Calculated properties

- Al5 Cu2 Ni1 Rh2 [C2/m, monoclinic], -0.8% uniaxial strain along [010]: RPBE mean atomic volume 14.4 Å3/atom
- MnGeO3 ilmenite: LAK calculated VBM–CBM gap 2.31 eV
- S1 Sb4 Se1 [P-3m1, trigonal]: r²SCAN+rVV10 (remark: doubtful) average DOS within approximately ±0.4 eV of the Fermi level 0.419 states/eV per atom
- As1 Na3 [Fm-3m, cubic], -1% uniaxial strain along [110]: PBEsol lowest zone-centre optic mode frequency (negative when imaginary) 90.03 cm^-1